First-principles data

Formula  Symmetry  Case  Functional  Remark  Principal ¹⁹⁷Au hyperfine value (smallest in size) [MHz]  Principal ¹⁹⁷Au hyperfine value (middle in size) [MHz]  Principal ¹⁹⁷Au hyperfine value (largest in size) [MHz]  Core-polarization part of the isotropic ¹⁹⁷Au hyperfine coupling [MHz]
alpha-quartz SiO2  -  Au in an interstitial position, charge 0, spin 1/2, about C1 symmetry, nucleus: Au with 4 O at 2.33 to 2.65 Å and 1 Si at 2.42 Å, part of the defect and with the most spin  HSE06  transition-metal guests' couplings missed their lab check; this charge is never the stable one  2309  2312  2317  15.4
diamond cubic Si  Fd-3m  Au on Si's site next to B on Si's site, charge +1, spin 1/2, about C3v symmetry, nucleus: Au with 1 B at 2.23 Å and 3 Si at 2.51 Å, part of the defect, 2.23 Å from the atom with the most spin  HSE06  transition-metal guests' couplings missed their lab check; sensitive to the k-mesh  76.0  76.0  127  2.16
monoclinic HfO2  P2_1/c  Au substituting for Hf, charge +2, spin 1/2, about C1 symmetry, nucleus: Au with 6 O at 1.96 to 2.07 Å, part of the defect, 2.86 Å from the atom with the most spin  HSE06  transition-metal guests' couplings missed their lab check  -3.05  -3.27  -3.49  -0.11